[DFT (PBEsol)] rhombohedral Ti3Mg2 [R-3m], (0001) biaxial strain, ε = -0.8% (remark: without LO-TO splitting): ω_max(Γ) = 313 cm^-1
[r2SCAN+rVV10] rhombohedral Ge9C [R3m], uniaxial ε_[0001] = +1.6%, ε_⊥ = 0: electronic density of states near the Fermi level (within about 0.2 eV) = 0.065 states/eV per atom, E_strain = 3.055 meV atom⁻¹, axial stress under uniaxial loading (tensile positive) = 2.926 GPa
[DFT (PBEsol)] orthorhombic Ag3TaSe2Te2 [Cmm2]: static ε_r = 7.0
[HSE06 hybrid DFT] Sr5Sb2OTe [P4/mmm]: elastic-constant Debye temperature T_D = 242.8 K